DFT results

formula	case	theory	remark	E_f(Ag_Ti) with respect to solid Ag and Ti [eV]	segregation energy E_seg with respect to the same type of site at a depth of 4.6 Å (negative if this site is favoured) [eV]
Ag in place of one Ti atom 2.8 Å below the Si/Ti-terminated C54-TiSi2(131) surface	axes a < b < c	RPBE on rescaled rev-vdW-DF2 geometries	the same calculation in rev-vdW-DF2 missed its lab check on pure metals	3.20	0.22